wurtzite aluminium nitride [P6₃mc, #186], defect pair of Hf replacing Al and Zr replacing Al, charge 0, spin 1, about Cs symmetry, nucleus: Al with 4 N at 1.86 to 1.90 Å, 3.2 Å from the atom with the most spin, mean of 2 alike by r2SCAN on HSE06 geometries (remark: the ground state is unsure; the sign means little, as η is near 1) => e²qQ/h of ²⁷Al 2.34 MHz